Computed values

Q: What does r²SCAN give for Ca5Ga2Si (I4/mcm)?
A: The 3d-projected local density of states at the Fermi level per eV per calcium atom is 0.47, the 4s-projected local density of states at the Fermi level per eV per gallium atom is 0.007, the 4p-projected local density of states at the Fermi level per eV per gallium atom is 0.87 and the 3p-projected local density of states at the Fermi level per eV per silicon atom is 0.37.

Q: What does r²SCAN+rVV10 give for orthorhombic SnBa₃O (No. 74)?
A: The 5d-projected local density of states at the Fermi level per eV per barium atom is 0.029, the 5s-projected local density of states at the Fermi level per eV per tin atom is 0.00, the 5p-projected local density of states at the Fermi level per eV per tin atom is 0.016 and the 2p-projected local density of states at the Fermi level per eV per oxygen atom is 0.00.

Q: What does r²SCAN+U give for trigonal TiFe₂Ba₃O₉ (No. 164)?
A: The 5d-projected local density of states at the Fermi level per eV per barium atom is 0.009, the 3d-projected local density of states at the Fermi level per eV per iron atom is 0.061, the 3d-projected local density of states at the Fermi level per eV per titanium atom is 0.018 and the 2p-projected local density of states at the Fermi level per eV per oxygen atom is 0.26.

Q: What does r²SCAN+rVV10 give for monoclinic Ga₂Te₃ (gallium(III) telluride) (No. 8)?
A: The 4s-projected local density of states at the Fermi level per eV per gallium atom is 0.052, the 4p-projected local density of states at the Fermi level per eV per gallium atom is 0.066, the 5s-projected local density of states at the Fermi level per eV per tellurium atom is 0.003 and the 5p-projected local density of states at the Fermi level per eV per tellurium atom is 0.31.

Task: estimate the r²SCAN result for tetragonal Rh₆RuFe (No. 123).
Answer: 3d-projected local density of states at the Fermi level per eV per iron atom 0.64, 4d-projected local density of states at the Fermi level per eV per ruthenium atom 1.66 and 4d-projected local density of states at the Fermi level per eV per rhodium atom 0.82

Q: What does r²SCAN give for tetragonal Pt₂IrRh₅ (No. 139)?
A: The 4d-projected local density of states at the Fermi level per eV per rhodium atom is 1.22, the 5d-projected local density of states at the Fermi level per eV per iridium atom is 1.15 and the 5d-projected local density of states at the Fermi level per eV per platinum atom is 0.88.

Q: What does r²SCAN give for tetragonal Zn₉Cu₂Ba (No. 141)?
A: The 5d-projected local density of states at the Fermi level per eV per barium atom is 0.88, the 3d-projected local density of states at the Fermi level per eV per copper atom is 0.068 and the 3d-projected local density of states at the Fermi level per eV per zinc atom is 0.006.

Q: What does r²SCAN give for ZrCo4Ge6 (I-42m)?
A: The 4d-projected local density of states at the Fermi level per eV per zirconium atom is 0.80, the 3d-projected local density of states at the Fermi level per eV per cobalt atom is 0.62, the 4s-projected local density of states at the Fermi level per eV per germanium atom is 0.032 and the 4p-projected local density of states at the Fermi level per eV per germanium atom is 0.21.

Q: What does r²SCAN+rVV10 give for monoclinic Bi₅Pt₂Sr₄ (No. 10)?
A: The 4d-projected local density of states at the Fermi level per eV per strontium atom is 0.22, the 5d-projected local density of states at the Fermi level per eV per platinum atom is 0.31, the 6s-projected local density of states at the Fermi level per eV per bismuth atom is 0.028 and the 6p-projected local density of states at the Fermi level per eV per bismuth atom is 0.47.

Task: estimate the r²SCAN result for tetragonal SnRh₄Fe₃ (No. 123).
Answer: 3d-projected local density of states at the Fermi level per eV per iron atom 0.40, 4d-projected local density of states at the Fermi level per eV per rhodium atom 0.28, 5s-projected local density of states at the Fermi level per eV per tin atom 0.013 and 5p-projected local density of states at the Fermi level per eV per tin atom 0.12

Task: estimate the r²SCAN result for Sc2ZrRu3Ge3 (Amm2).
Answer: 3d-projected local density of states at the Fermi level per eV per scandium atom 0.34, 4d-projected local density of states at the Fermi level per eV per zirconium atom 0.50, 4d-projected local density of states at the Fermi level per eV per ruthenium atom 0.51, 4s-projected local density of states at the Fermi level per eV per germanium atom 0.017 and 4p-projected local density of states at the Fermi level per eV per germanium atom 0.16

Task: estimate the r²SCAN result for orthorhombic Ga₂Pd₃La₂ (No. 63).
Answer: 5d-projected local density of states at the Fermi level per eV per lanthanum atom 0.84, 4f-projected local density of states at the Fermi level per eV per lanthanum atom 0.082, 4d-projected local density of states at the Fermi level per eV per palladium atom 0.16, 4s-projected local density of states at the Fermi level per eV per gallium atom 0.034 and 4p-projected local density of states at the Fermi level per eV per gallium atom 0.48

Task: estimate the r²SCAN result for orthorhombic IrZrSc (No. 62).
Answer: 3d-projected local density of states at the Fermi level per eV per scandium atom 0.85, 4d-projected local density of states at the Fermi level per eV per zirconium atom 0.95 and 5d-projected local density of states at the Fermi level per eV per iridium atom 0.23

Q: What does r²SCAN give for Sr6Ag3Zn (P21/m)?
A: The 4d-projected local density of states at the Fermi level per eV per strontium atom is 0.77, the 4d-projected local density of states at the Fermi level per eV per silver atom is 0.024 and the 3d-projected local density of states at the Fermi level per eV per zinc atom is 0.005.

Q: What does r²SCAN give for SrAuIn3 (I4mm)?
A: The 4d-projected local density of states at the Fermi level per eV per strontium atom is 0.34, the 5d-projected local density of states at the Fermi level per eV per gold atom is 0.075, the 5s-projected local density of states at the Fermi level per eV per indium atom is 0.059 and the 5p-projected local density of states at the Fermi level per eV per indium atom is 0.37.

Task: estimate the r²SCAN result for hexagonal In₃Au₂RhGd₃ (No. 189).
Answer: 5d-projected local density of states at the Fermi level per eV per gadolinium atom 0.68, 4f-projected local density of states at the Fermi level per eV per gadolinium atom 0.040, 4d-projected local density of states at the Fermi level per eV per rhodium atom 0.49, 5d-projected local density of states at the Fermi level per eV per gold atom 0.057, 5s-projected local density of states at the Fermi level per eV per indium atom 0.026 and 5p-projected local density of states at the Fermi level per eV per indium atom 0.52